DFT results

At the a mean-field microkinetic model on optB88-vdW//rev-vdW-DF2 (worse than guessing on published processes) level, thermal-mode ALD Rh on Rh(111) (precursor: RhCl3, co-reactant: HCOOH) (doses: 10 Pa for 2 s then 100 Pa for 10 s, with 5 s purges) (remark: this model missed its lab check; self-limited growth) shows a net Rh growth per cycle (200 °C) of 3.2 atoms/nm².